amorphous SiO₂ surface at a coverage of 4.1 Si-CH₃ groups per nm², C atom (in a molecule with no bond to the surface; bonded to 3 H and N; one of 8 alike) of intact adsorbed Sn(NMe2)4, coverage = 0.69/nm2 by r²SCAN ΔSCF on r²SCAN+rVV10 geometries (remark: its lab check passed, but had no case like this; one small patch, and a learned potential made the glass) → C 1s core-electron binding energy (CEBE) from the adsorbate-free substrate's vacuum level on a scale anchored to one measured line 290.39 eV
isolated slab with 8 metal-atom layers built from bulk ferroelectric Pca21 HfO₂ in the (110) orientation, polar axis [001], H₂O-covered surfaces (1 H₂O/36 Å² each) by one-shot HSE06 on r²SCAN+rVV10 orbitals and geometries (remark: not checked against measurements) → energy above the monoclinic bulk (space group P21/c), with H₂O referenced to the free molecule at 0 K 279.6 meV per cation, energy of the uncleaved crystal above the bulk monoclinic phase (space group P21/c) 71.9 meV per cation
gallium(III) nitride, N vacancy defect (v_N), q = 0, S = 1/2, approximate Cs symmetry by r²SCAN on HSE06 geometries → total gallium spin population 0.63 electrons, total nitrogen spin population 0.37 electrons
perovskite cell of 8 SrTiO₃ units with co-substitution of 1 Sr by La and 1 Ti by Al, single quasirandom supercell, lattice fixed at its zero-stress parameters, P1 symmetry, a ≤ b ≤ c in pseudocubic notation, single-domain state at 0 K by LDA (remark: the same calculation in r2SCAN+rVV10 missed its lab check; the cell is polar, so this may be a frozen ferroelectric's response; omits the quantum motion that keeps real SrTiO3 non-polar) → large-signal εr (E ∥ a, ±1 MV/cm) 120, dielectric polarisation induced along a by a 1 MV cm⁻¹ field in the lower-permittivity sense 10.31 μC/cm2, Wst (1 MV/cm, E ∥ a, stiffer sense) 4.60 J/cm³, electric-field-induced polarisation at 1 MV/cm along the softer of the ±a directions 10.71 μC/cm2, capacitive energy density at an a-axis electric field of 1 MV/cm with the softer polarity 4.76 J/cm³
Cp adsorbed on Si-terminated CoSi2(111) precovered with 2.0 Co(Cp) per nm², supercell area of 1.49 nm² by rev-vdW-DF2 → shortest C–Si bond length between adsorbate and surface 2.00 Å, longest C-C bond length in the adsorbate 1.48 Å
gaseous GaBr2, name: gallium dibromide by ωB97M-V//ωB97X-D3(BJ) → contribution of bromine 4p atomic orbitals to the molecular orbital holding the excess electron in the relaxed anion 47 %, contribution of gallium 4s atomic orbitals to the molecular orbital holding the excess electron in the relaxed anion 36 %, contribution of gallium 4p atomic orbitals to the molecular orbital holding the excess electron in the relaxed anion 13 %, excess-electron orbital RMS radius (optimised anion) 2.3 Å
L12 LaPd₃ in Pm3̄m, No. 221 by r²SCAN + Boltzmann transport with electron-phonon scattering (remark: this method missed its lab check on Hall coefficients for a constant mean free path) → ordinary low-field Hall coefficient RH at 295 K (negative for electrons) 1.69 ×10⁻¹⁰ m³/C, Hall mobility limited by electron-phonon scattering at T = 295 K 22 cm2/V·s
an isolated pair of neutral Be and Ni atoms, lowest electronic state found by scalar-relativistic r²SCAN → highest occupied one-electron energy level at an internuclear separation of 0.1 Å -4.24 eV, highest occupied one-electron energy level at an internuclear separation of 0.125 Å -4.19 eV, highest occupied one-electron energy level at an internuclear separation of 0.15 Å -4.13 eV, highest occupied one-electron energy level at an internuclear separation of 0.2 Å -3.97 eV, highest occupied one-electron energy level at an internuclear separation of 0.25 Å -3.82 eV, highest occupied one-electron energy level at an internuclear separation of 0.3 Å -3.73 eV
the reaction Ni(dmap)2(g) + 2 SiH3CH3(g) → NiSi2(s) + 2 CH3CHCHN(CH3)CH3(g) + 2 CO(g) + 7 H2(g), dmap: 1-dimethylamino-2-propoxide by r²SCAN+rVV10//rev-vdW-DF2 (remark: this method missed its lab check, putting depositions too far uphill) → ΔE_rxn (electronic) 4.66 eV, reaction free energy ΔG(T = 200 °C, pi = 1 bar for each gas) -1.77 eV, reaction free energy ΔG(T = 300 °C, pi = 1 bar for each gas) -2.88 eV, reaction free energy ΔG(T = 400 °C, pi = 1 bar for each gas) -4.01 eV
clean W(110) surface, reaction HfCl4 → HfCl3* + Cl* at a full inhibitor layer of butanethiol (bound by BuSH → C4H9* + S* + ½ H2; 2.7 per nm²), surface cell area 1.48 nm² by rev-vdW-DF2//r²SCAN+rVV10 (remark: not checked against measurements; the inhibitors move aside, over an unknown barrier) → reaction energy to the adsorbed products, relative to the separated reactants -0.67 eV
the reaction CH3OH* → CH3O* + H* on Al/Rh-terminated RhAl(110) by RPBE//rev-vdW-DF2 → forward barrier Ea,fwd, referenced to the adsorbed reactant 0.59 eV, transition-state energy relative to the gas-phase reactant 0.42 eV
Ti in place of one Si atom 5.1 Å below the Si/Ti-terminated Ti5Si3(0001) surface by rev-vdW-DF2 (remark: this method missed its lab check on pure metals) → energy to replace one silicon atom with titanium using the elemental solids as reservoirs 3.00 eV
gas-phase dissociation MoCl3(NCMe)2 → MoCl3(NCMe) + MeCN, NCMe: acetonitrile by ωB97M-V//ωB97X-D3(BJ) (remark: not checked against measurements) → energy required to break the bond at T = 0 K 1.08 eV
electron-induced heterolytic cleavage GeHCl₂ → GeCl₂⁺ + H⁻ in the gas phase by ωB97M-V//ωB97X-D3(BJ) (remark: not checked against measurements) → Eth (thermochemical, 0 K) 10.60 eV
hydrogenated amorphous silicon, with 10% H (modelled as H12Si108), reaction Si-Si + H2 → Si-H + H-Si of one molecule with one Si-Si bond, at one 2.37 Å bond picked for a low transition state, with the attacked Si bonded to 4 Si, and the leaving Si to 4 Si at angles of 84°, 121° and 131° to the bond by r²SCAN+rVV10 (remark: a learned potential made the glass; some cells of the glass have a lower form) → zero-point shift in the energy of the molecular precursor state at the bond (free gas and empty glass as reference) 0.08 eV, zero-point contribution to the energy of reaction (referenced to the isolated molecule and pristine glass) 0.15 eV
Cu in place of one Si atom 2.5 Å below the Ni/Si-terminated NiSi(111) surface, axes b < a < c by RPBE on rescaled rev-vdW-DF2 geometries (remark: the same calculation in rev-vdW-DF2 missed its lab check on pure metals; run without spin, though it may be magnetic) → energy to replace one silicon atom with copper using the elemental solids as reservoirs 1.23 eV, segregation energy E_seg with respect to the same type of site at a depth of 4.9 Å (negative if this site is favoured) 0.10 eV